DFT results

At the MACE-MPA-0 (machine-learned potential) level, B$_{4}$AsN$_{3}$ in No. 215 shows a wavenumber of the lowest-lying optical phonon at the Brillouin zone centre (negative if imaginary) of 317.2 cm^-1.
According to CHGNet 0.3.0+D3(BJ) (machine-learned potential), K2NiF4-type dibarium stannate (biaxial ε$_{∥}$ = -3.6%, (001) plane) has a wavenumber of the lowest-lying optical phonon at the Brillouin zone centre (negative if imaginary) of 62.49 cm^-1.
At the r2SCAN level, wurtzite indium mononitride in No. 186 shows a wavenumber of the lowest-lying optical phonon at the Brillouin zone centre (negative if imaginary) of 86.90 cm^-1.
According to PET-OMat-S (machine-learned potential), LiTaN2 in R-3m has a wavenumber of the lowest-lying optical phonon at the Brillouin zone centre (negative if imaginary) of -250.4 cm^-1.
At the MACE-MPA-0 (machine-learned potential) level, NbV$_{3}$O$_{8}$ in No. 65 shows a wavenumber of the lowest-lying optical phonon at the Brillouin zone centre (negative if imaginary) of 53.43 cm^-1.
At the LDA level, ordered Sc$_{0.5}$Al$_{0.5}$N in No. 156 (fixed GaAlN$_{2}$ cell) shows a wavenumber of the lowest-lying optical phonon at the Brillouin zone centre (negative if imaginary) of 178.7 cm^-1.
According to PET-OMat-S (machine-learned potential), MoCSi in I4mm (-1.6% biaxial strain in the (001) plane) has a wavenumber of the lowest-lying optical phonon at the Brillouin zone centre (negative if imaginary) of 177.8 cm^-1.
At the PBE level, ordered Na$_{0.8}$Li$_{0.2}$Br in No. 139 (+1% [001] uniaxial strain, lateral dimensions fixed) shows a wavenumber of the lowest-lying optical phonon at the Brillouin zone centre (negative if imaginary) of -102.2 cm^-1 and a mean clamped-ion dielectric constant of 2.904.
According to PET-MAD-S 1.6 (machine-learned potential), SnSi$_{3}$CGe$_{3}$ in No. 8 has a wavenumber of the lowest-lying optical phonon at the Brillouin zone centre (negative if imaginary) of 67.88 cm^-1.
According to PBE+D3(BJ), ZrPCl in No. 156 (biaxial ε$_{∥}$ = +1.2%, (0001) plane) has a wavenumber of the lowest-lying optical phonon at the Brillouin zone centre (negative if imaginary) of 131.7 cm^-1.
At the PBEsol level, MgZn$_{5}$Se$_{6}$ in No. 25 shows a wavenumber of the lowest-lying optical phonon at the Brillouin zone centre (negative if imaginary) of 50.92 cm^-1, a mean clamped-ion dielectric constant of 6.908 and a long-wavelength index of refraction (isotropic average) of 2.628.
According to rev-vdW-DF2, GaN in Fmm2 (remark: doubtful) has a wavenumber of the lowest-lying optical phonon at the Brillouin zone centre (negative if imaginary) of 27.57 cm^-1.